Formula  System  Method  Remark  Reactive adsorption energy from the gas (negative if exothermic) [eV]
atomic N on NH2/NH-covered β-Si3N4(10-10) (4.5 and 4.5 per square nanometre, respectively)  coverage 0.76 per nm², reacted: N2H2 (with NH2 from the surface, on Si)  RPBE-D3//r²SCAN+rVV10  not checked against measurements; other products may be lower  -2.71